Computed values

Within DFT (PBE), CaIn2ZrO6 (R32, no. 155) (in the unit cell of PbIn2ZrO6) (remark: doubtful) is found to have a directional harmonic mean hole mass ⟨1/m_h*⟩⁻¹ of 1.755 m₀. Within DFT (PBEsol), Y2GaN3 (P3m1) (on the lattice of In2GaN3) is found to have a directional harmonic mean hole mass ⟨1/m_h*⟩⁻¹ of 2.252 m₀. Within DFT (PBEsol), ordered PbSe0.4Te0.6 (C2/m, no. 12) (+1% (001) biaxial strain) is found to have a directional harmonic mean hole mass ⟨1/m_h*⟩⁻¹ of 0.109 m₀, an elastic strain energy of 1.857 meV per atom and an average in-plane stress (σ_xx + σ_yy)/2 (tensile > 0) of 0.948 GPa. α-lead difluoride (Pnma, no. 62) ((001)-plane biaxial strain: +3.6%, cell clamped out of plane) was studied in GLLB-SC, where its directional harmonic mean hole mass ⟨1/m_h*⟩⁻¹ equals 2.516 m₀. CsInMoS4 (F-43m, no. 216) was studied in DFT (PBE), where its directional harmonic mean hole mass ⟨1/m_h*⟩⁻¹ equals 0.949 m₀. Within GFN1-xTB (tight binding), WMo3S4Se4 (P3m1, no. 156) (+2% (0001) biaxial strain) (remark: doubtful: it relaxed to a cell whose proportions differ from the given one's by over 8%) is found to have a directional harmonic mean hole mass ⟨1/m_h*⟩⁻¹ of 1.183 m₀, an elastic strain energy of 8.087 meV per atom and an average in-plane stress (σ_xx + σ_yy)/2 (tensile > 0) of 3.395 GPa. KScBr4 (Cmmm, no. 65) (under +4.5% shear between [001] and [100]) was studied in r2SCAN meta-GGA, where its directional harmonic mean hole mass ⟨1/m_h*⟩⁻¹ equals 2.575 m₀. YAl3N4 (Pm-3m, no. 221) (in the unit cell of ScAl3N4) was studied in DFT (PBE), where its directional harmonic mean hole mass ⟨1/m_h*⟩⁻¹ equals 0.424 m₀. Within DFT (PBE), ordered Ge0.5Si2.5N4 (Pm, no. 6) (ε_[010] = -3%, uniaxial) (remark: doubtful) is found to have a directional harmonic mean hole mass ⟨1/m_h*⟩⁻¹ of 3.944 m₀ and an elastic strain energy of 15.19 meV per atom. Zn4SnSiO8 (F-43m, no. 216) was studied in r2SCAN meta-GGA (remark: doubtful), where its directional harmonic mean hole mass ⟨1/m_h*⟩⁻¹ equals 2.373 m₀. scheelite zirconium orthogermanate (ε_[001] = +1.5%, uniaxial) was studied in DFT (PBEsol) (remark: doubtful), where its directional harmonic mean hole mass ⟨1/m_h*⟩⁻¹ equals 1.450 m₀. Pb2SnTiO6 (P4/mmm) (at 4 GPa) was studied in DFT (PBE), where its directional harmonic mean hole mass ⟨1/m_h*⟩⁻¹ equals 0.456 m₀.